First-principles data

| compound | space group | case | theory | remark | result |
|---|---|---|---|---|---|
| Pt3SeS2 | C2/c | temperature: 300 | DFT (r2SCAN) | - | largest principal value of the r2SCAN BTE lattice thermal conductivity tensor at 300 K 40.59 W/(m K); isotopically pure average lattice thermal conductivity at 300 K (r2SCAN, BTE) 39.91 W/(m K); τ$_{4ph}$⁻¹/τ$_{tot}$⁻¹ for heat-carrying modes (r2SCAN-BTE, T = 300 K) 9.2 %; phonon MFP at 50% of cumulative κ$_L$ at 300 K from the Boltzmann transport equation with r2SCAN 176.5 nm; a-axis lattice thermal conductivity at 300 K (r2SCAN, phonon BTE) 38.25 W/(m K); r2SCAN lattice thermal conductivity κ$_L$ in the b direction at 300 K from the phonon Boltzmann equation 38.75 W/(m K) |
| Ce$_2$Ta$_3$Nb$_3$S$_{12}$ | R32 | temperature: 300 | DFT (r2SCAN) | without scattering by spins | largest principal value of the r2SCAN BTE lattice thermal conductivity tensor at 300 K 14.25 W/(m K); isotopically pure average lattice thermal conductivity at 300 K (r2SCAN, BTE) 11.02 W/(m K); a-axis lattice thermal conductivity at 300 K (r2SCAN, phonon BTE) 14.25 W/(m K); r2SCAN lattice thermal conductivity κ$_L$ in the b direction at 300 K from the phonon Boltzmann equation 14.25 W/(m K); κ$_L$ along c at 300 K (r2SCAN-BTE) 3.98 W/(m K) |
| GaGeAs | P3m1 | temperature: 300 | r²SCAN+rVV10 | - | largest principal value of the r2SCAN BTE lattice thermal conductivity tensor at 300 K 41.43 W/(m K); isotopically pure average lattice thermal conductivity at 300 K (r2SCAN, BTE) 42.33 W/(m K); τ$_{4ph}$⁻¹/τ$_{tot}$⁻¹ for heat-carrying modes (r2SCAN-BTE, T = 300 K) 9.5 %; phonon MFP at 50% of cumulative κ$_L$ at 300 K from the Boltzmann transport equation with r2SCAN 202.5 nm; a-axis lattice thermal conductivity at 300 K (r2SCAN, phonon BTE) 41.43 W/(m K); r2SCAN lattice thermal conductivity κ$_L$ in the b direction at 300 K from the phonon Boltzmann equation 41.43 W/(m K) |
| Sr$_4$SiAs$_4$ | P-43n | - | r²SCAN+rVV10 | - | largest principal value of the r2SCAN BTE lattice thermal conductivity tensor at 300 K 2.24 W/(m K) |
| In$_5$Ga$_2$N$_7$ | P3$_1$ | temperature: 300 | DFT (r2SCAN) | - | largest principal value of the r2SCAN BTE lattice thermal conductivity tensor at 300 K 39.11 W/(m K); isotopically pure average lattice thermal conductivity at 300 K (r2SCAN, BTE) 39.02 W/(m K); τ$_{4ph}$⁻¹/τ$_{tot}$⁻¹ for heat-carrying modes (r2SCAN-BTE, T = 300 K) 3.7 %; phonon MFP at 50% of cumulative κ$_L$ at 300 K from the Boltzmann transport equation with r2SCAN 392.6 nm; a-axis lattice thermal conductivity at 300 K (r2SCAN, phonon BTE) 38.41 W/(m K); r2SCAN lattice thermal conductivity κ$_L$ in the b direction at 300 K from the phonon Boltzmann equation 38.41 W/(m K) |
| NbTeI$_3$ | P2/c | temperature: 300 | r²SCAN+rVV10 | - | largest principal value of the r2SCAN BTE lattice thermal conductivity tensor at 300 K 1.22 W/(m K); isotopically pure average lattice thermal conductivity at 300 K (r2SCAN, BTE) 0.75 W/(m K); τ$_{4ph}$⁻¹/τ$_{tot}$⁻¹ for heat-carrying modes (r2SCAN-BTE, T = 300 K) 8.0 %; phonon MFP at 50% of cumulative κ$_L$ at 300 K from the Boltzmann transport equation with r2SCAN 24.4 nm; a-axis lattice thermal conductivity at 300 K (r2SCAN, phonon BTE) 0.65 W/(m K); r2SCAN lattice thermal conductivity κ$_L$ in the b direction at 300 K from the phonon Boltzmann equation 0.39 W/(m K) |
| Ca3La7Ce3N13 | R3 | temperature: 300 | DFT (r2SCAN) | - | largest principal value of the r2SCAN BTE lattice thermal conductivity tensor at 300 K 2.07 W/(m K); isotopically pure average lattice thermal conductivity at 300 K (r2SCAN, BTE) 2.07 W/(m K); τ$_{4ph}$⁻¹/τ$_{tot}$⁻¹ for heat-carrying modes (r2SCAN-BTE, T = 300 K) 10.5 %; phonon MFP at 50% of cumulative κ$_L$ at 300 K from the Boltzmann transport equation with r2SCAN 32.3 nm; a-axis lattice thermal conductivity at 300 K (r2SCAN, phonon BTE) 2.07 W/(m K); r2SCAN lattice thermal conductivity κ$_L$ in the b direction at 300 K from the phonon Boltzmann equation 2.07 W/(m K) |
| CdZnSbAs | P21/c | - | DFT (r2SCAN) | - | largest principal value of the r2SCAN BTE lattice thermal conductivity tensor at 300 K 1.46 W/(m K) |